Simulation summary

Crystal; Symmetry; Case; Functional; Remark; Result
BaSr2As2; P-3m1; Se on As's site; r2SCAN+rVV10 with HSE06 band edges; -; "(+/0) defect level above the top of the valence band 1.98 eV; donor ionization energy (+/0) 0.04 eV"
Cd2GeSiP4; I-4; Sm(Cd), 2c site (0, 0.5, 0.25); r2SCAN with HSE06 band edges; 4f levels left out; "(+/0) defect level above the top of the valence band 1.72 eV; donor ionization energy (+/0) 0.36 eV; acceptor ionization energy (0/-) 1.89 eV; (0/-) defect level below the bottom of the conduction band 0.19 eV"
CuAu-ordered GaAlN2; -; H(i); HSE06; -; "(+/-) defect level above the top of the valence band 2.93 eV; (+/-) defect level below the bottom of the conduction band 1.23 eV"
breyite (CaSiO3); -; Si(i); HSE06; -; "(-/2-) defect level above the top of the valence band 5.05 eV; (-/2-) defect level below the bottom of the conduction band 1.56 eV"